Task: estimate the r2SCAN+rVV10 result for Ta-for-Mo substitution in a freestanding 2H-phase MoSe2 monolayer (remark: depends on the cell's size; such values missed their lab check).
Answer: (+1/0) CTL above the VBM -0.25 eV, (+1/0) CTL below the CBM 1.82 eV and vacuum-aligned ε(+1/0) -5.83 eV

Task: estimate the harmonic transition-state theory on RPBE//rev-vdW-DF2 result for the N(CH3)3 + O → CH3N(CH2)CH3 + OH reaction with all species adsorbed on Mo(110).
Answer: log10 of the site-normalized forward rate constant in s⁻¹ at unit coverages, 200 °C -3.4, log10 of the site-normalized forward rate constant in s⁻¹ at unit coverages, 300 °C -0.7, log10 of the site-normalized forward rate constant in s⁻¹ at unit coverages, 400 °C 1.2 and 300 °C reverse rate constant per site at unit coverages, log10(k/s⁻¹) 4.5

Task: estimate the LDA result for Hf0.5Zr0.5O2 in the antipolar Pbca structure with a cation-site C doping level of 6.25% (fully relaxed, single Hf15Zr15C2O64 SQS) (remark: not checked against measurements).
Answer: calculated energy gap (counting any defect levels) 3.55 eV

Task: estimate the r2SCAN result for the C49 ZrSi2(001)/C49 ZrSi2(001) interface with 7.3 × 10¹⁴ O atoms/cm² (layers listed bottom to top, close-packed directions aligned) (remark: an idealized interface; a lower structure may exist).
Answer: average Bader charge of O atoms in the interlayer -1.53 e, shortest O-Si contact 1.68 Å and shortest O-Zr contact 2.02 Å

Q: What does rev-vdW-DF2 give for Sc3P (scandium phosphide) (Pnma) (remark: not checked against measurements)?
A: The formation free energy at 200 °C with harmonic phonons, referenced to solid Sc and black phosphorus is -0.837 eV per atom, the formation free energy at 300 °C with harmonic phonons, referenced to solid Sc and black phosphorus is -0.834 eV per atom and the formation free energy at 400 °C with harmonic phonons, referenced to solid Sc and black phosphorus is -0.832 eV per atom.

Q: What does rev-vdW-DF2//r2SCAN+rVV10 give for the reaction OH(surface) + 1/2 Cl2(g) → Cl(surface) + 1/2 O2(g) + 1/2 H2(g) on MgO(111) pre-hydroxylated to 13.1 bridging OH/nm², with 1.1 OH/nm² subsequently displaced by Cl (surface area of 0.92 nm² per cell) (remark: not checked against measurements)?
A: The mean reaction energy between zero coverage and this coverage is 1.21 eV.

Q: What does HSE06 ΔSCF on r2SCAN+rVV10 geometries give for a C atom (bonded to 2 H, C and Si) of intact adsorbed (3-aminopropyl)triethoxysilane on hydroxylated (-111) face of monoclinic-phase HfO2 bearing 2.3 terminal and 2.3 bridging OH groups per square nanometer (adsorbed at an areal density of 0.76/nm²) (remark: its lab check passed, but had no case like this; partly dissociated, with a bond stretched by over 18%; a bond of the surface opens)?
A: The C 1s core-level binding energy (CLBE, from the surface's pre-adsorption vacuum level, aligned to one measured peak) is 288.76 eV.

Task: estimate the B2GP-PLYP-D3(BJ)//ωB97X-D3(BJ) result for the gas-phase electron-impact dissociative ionization e + C2F5Br → C2F5⁺ + Br + 2e (parent molecule: bromopentafluoroethane) (remark: this method's mean absolute error is over its lab check's limit).
Answer: thermodynamic energy threshold E_thr at 0 K 12.09 eV

Q: What does DD-RSH-CAM give for the nitrogen interstitial (N_i) in ordered Hf0.5Zr0.5O2 (P2_1) (alloy with an ordered atomic arrangement) (remark: a lower state may be missing; this method missed its lab check)?
A: The (-1/-3) CTL above the VBM is 4.02 eV and the (-1/-3) CTL below the CBM is 2.72 eV.

Q: What does LDA give for rock salt-type ZnO:Li,Ga (8.33% Li, 8.33% Ga, relative to all cations) (fully relaxed, single Zn40Li4Ga4O48 SQS) (remark: not checked against measurements)?
A: The unit-cell dimension a is 4.196 Å.

Q: What does transition-state theory on PBEsol with r2SCAN+rVV10's prefactor give for a single Ni adatom on Si(100)-(2×1):H (1 H per Si dimer atom) (remark: the same calculation in r2SCAN+rVV10 missed its lab check on barriers; the adatom is metastable, as it's lower once it enters or rearranges the surface; it lies within the top layers, so is no ordinary adatom)?
A: The single-path hopping rate in the second most favourable direction at 25 °C is 5e-19 s⁻¹, the single-path hopping rate in the second most favourable direction at 100 °C is 8.9e-13 s⁻¹, the single-path hopping rate in the second most favourable direction at 250 °C is 1.2e-05 s⁻¹ and the single-path hopping rate in the second most favourable direction at 400 °C is 0.11 s⁻¹.

Task: estimate the ωB97M-V//ωB97X-D3(BJ) result for the dissociative attachment of a free electron to FeOBr (gas phase, products FeBr⁻ and O) (remark: not checked against measurements; unsure, as CCSD(T) disagrees).
Answer: thermodynamic energy threshold E_thr at 0 K 2.64 eV